At the rev-vdW-DF2//r²SCAN+rVV10 level, Mo(CO)6 adsorbed on a full inhibitor layer of trimethoxy(phenyl)silane (bound by SiPh(OMe)3 → SiC9H13O3* + ½ H2; 1.3 per nm²), less one molecule per cell, on clean (110) facet of W (simulation cell cross-section 1.48 nm²) (remark: not checked against measurements; the adsorbed molecule has taken so much charge that it has all but reacted) shows a ΔE<sub>ads</sub> for the molecularly adsorbed state (negative = stable) of -4.59 eV.
At the rev-vdW-DF2//r²SCAN+rVV10 level, tricarbonyl(trimethylenemethane)ruthenium adsorbed on a full inhibitor layer of hexafluoroacetylacetone (enol) (bound by Hhfac → C5HO2F6* + ½ H2; 2.5 per nm²) on bare Ru(0001) (1.57 nm² cell) (remark: not checked against measurements) shows a ΔE<sub>ads</sub> for the molecularly adsorbed state (negative = stable) of -0.36 eV.